Simulation summary

Crystal  Symmetry  Theory  Remark  Volume per atom [Å³ per atom]
Co4IrPtPd2Si4  I-42m  DFT (PBEsol)  -  13.4
TaTi3Cu6Ga2  Cm  hybrid DFT (HSE06)  doubtful  14.4
Sc6Au5Ag  Cmmm  SevenNet-0 (machine-learned potential)  -  19.9
TaAsO5  P4/n  SevenNet-l3i5+D3(BJ) (machine-learned potential)  -  12.6